First-principles data

At the HSE06 level, GaAsO4 (space group Cmmm) shows a theoretical energy band gap of 2.82 eV.
According to DD-RSH-CAM with spin-orbit coupling, Sr4Hf3SnO12 (space group P-1) has a theoretical energy band gap of 7.27 eV.